Simulation summary

According to r2SCAN, LaGe (space group Cmcm) has a nearest-neighbour Ge–Ge distance of 2.62 Å and a NN La–Ge separation of 3.17 Å.
At the r²SCAN+rVV10 level, Tl2SeBr4Cl2 (space group I4/mmm) shows a NN Se–Cl separation of 2.40 Å, a NN Se–Br separation of 2.57 Å and a NN Tl–Br separation of 3.56 Å.
At the r2SCAN level, SmMgPd (space group P-62m) shows a NN Mg–Pd separation of 2.71 Å and a NN Sm–Pd separation of 3.04 Å.
According to r2SCAN, NiPdGa (space group Pnma) has a NN Ni–Ga separation of 2.39 Å and a NN Pd–Ga separation of 2.55 Å.
At the r2SCAN level, ordered Ba0.5Sr0.5Au (space group P4/mmm) shows a NN Sr–Au separation of 3.30 Å and a NN Ba–Au separation of 3.46 Å.
According to r2SCAN, La2Ni8Sb (space group Amm2) has a nearest-neighbour Ni–Ni distance of 2.36 Å, a NN Ni–Sb separation of 2.42 Å and a NN La–Ni separation of 2.77 Å.
According to r2SCAN, SrCu3Pd4O12 (space group Im-3) has a NN Cu–O separation of 1.87 Å, a NN Pd–O separation of 2.03 Å and a NN Sr–O separation of 2.69 Å.
According to r2SCAN, Nd2H2SeS (space group P-3m1) has a NN Nd–H separation of 2.29 Å, a NN Nd–S separation of 2.97 Å and a NN H–Se separation of 3.05 Å.
At the r²SCAN+U level, K4CaPu3O12 (space group Im-3m) shows a NN Pu–O separation of 1.92 Å, a NN Ca–O separation of 2.34 Å and a NN K–O separation of 3.01 Å.
According to r2SCAN, Ca2Mg5Ag3 (space group Cmc21) has a NN Mg–Ag separation of 2.76 Å and a NN Ca–Ag separation of 3.05 Å.
At the r2SCAN level, HfZrTiNi2Pd2As4 (space group Pm) shows a NN Ni–As separation of 2.35 Å, a NN Pd–As separation of 2.51 Å, a NN Ti–As separation of 2.56 Å, a NN Hf–As separation of 2.74 Å and a NN Zr–As separation of 2.75 Å.
According to r²SCAN+rVV10, C8H8Cd2N16 (space group P21/c) has a NN N–H separation of 1.01 Å, a NN C–H separation of 1.08 Å, a nearest-neighbour N–N distance of 1.27 Å, a NN C–N separation of 1.32 Å and a NN Cd–N separation of 2.30 Å.
At the r2SCAN level, HfZrPdAg (space group P4mm) shows a NN Hf–Pd separation of 2.78 Å, a NN Pd–Ag separation of 2.87 Å and a NN Zr–Ag separation of 2.92 Å.
At the r2SCAN level, ZnZrTe2 (space group Amm2) shows a NN Zn–Te separation of 2.79 Å and a NN Zn–Zr separation of 2.87 Å.
At the r2SCAN level, HfTi5Pd6 (space group Cmmm) shows a nearest-neighbour Ti–Ti distance of 2.71 Å, a NN Ti–Pd separation of 2.74 Å and a NN Hf–Pd separation of 2.81 Å.
At the r2SCAN level, Zr5Ga2Sb (space group I4/mcm) shows a nearest-neighbour Ga–Ga distance of 2.77 Å, a NN Zr–Ga separation of 2.82 Å and a NN Zr–Sb separation of 3.02 Å.
According to r2SCAN, Rb4LiF6 (space group Cc) has a NN Li–F separation of 1.81 Å, a nearest-neighbour F–F distance of 2.01 Å and a NN Rb–F separation of 2.65 Å.
At the r²SCAN+rVV10 level, InNpBr4 (space group C2/c) shows a NN Np–Br separation of 2.83 Å and a NN In–Br separation of 3.19 Å.
According to r2SCAN, Gd3PuB24 (space group P4/mmm) has a nearest-neighbour B–B distance of 1.63 Å, a NN Gd–B separation of 2.99 Å and a NN Pu–B separation of 3.02 Å.
According to r2SCAN, La2Ni4InSi3 (space group P-4m2) has a NN Ni–Si separation of 2.35 Å, a NN Ni–In separation of 2.53 Å and a NN La–Ni separation of 3.14 Å.
At the r2SCAN level, LaPdAl5 (space group P4/mmm) shows a NN Pd–Al separation of 2.59 Å, a nearest-neighbour Al–Al distance of 2.74 Å and a NN La–Al separation of 3.09 Å.
At the r2SCAN level, brannerite-type CuV2O6 (space group C2/m) shows a NN V–O separation of 1.65 Å and a NN Cu–O separation of 1.87 Å.
According to r²SCAN+rVV10, K2Na2P2S6 (space group C2/m) has a NN P–S separation of 2.03 Å, a NN Na–S separation of 2.89 Å and a NN K–S separation of 3.15 Å.
At the r2SCAN level, La2RuCuC (space group P4/mmm) shows a NN Ru–C separation of 1.94 Å, a NN La–C separation of 2.65 Å and a NN La–Cu separation of 3.28 Å.